Computed values

PBEsol predicts that Ca3GeN3 (space group R-3) has an E_form of -0.95 eV per atom.
MACE-MPA-0 (machine-learned potential) gives ordered PbS0.25Te0.5Se0.25 (space group I4/mmm) an E_form of -0.46 eV per atom.
HSE06+D3(BJ) gives SnVWMoS8 (space group Cm) (remark: doubtful: it includes the strain energy of another functional's geometry) an E_form of -0.77 eV per atom.
PBEsol gives BiSn2Pd9 (space group P4/mmm) an E_form of -0.45 eV per atom.